First-principles data

## OH-terminated m-HfO$_2$($\bar{1}$11) (terminal OH: 2.3 nm⁻², bridging OH: 2.3 nm⁻²), Cl atom (in Cl3Si; bonded to Si) of the adsorbed product of the step O-H* + SiCl4 → O-SiCl3* + HCl, coverage 0.76 per nm²
PBEsol ΔSCF on r2SCAN+rVV10 geometries results
remark: not checked against measurements; the product may have lower forms
core-level Cl 2p3/2 binding-energy shift (relative to Cl bonded to Si in gaseous SiCl4): -3.21 eV

## pristine (0001) facet of α-phase Al$_2$O$_3$, Cl atom (bonded to Al of the surface) of reacted SiHCl3 (split into Cl2HSi (on Al and O) and Cl (on Al)), coverage 0.73 per nm²
HSE06 ΔSCF on r2SCAN+rVV10 geometries results
remark: not checked against measurements; other products may be lower
core-level Cl 2p3/2 binding-energy shift (relative to Cl bonded to Si in gaseous SiHCl3): -3.09 eV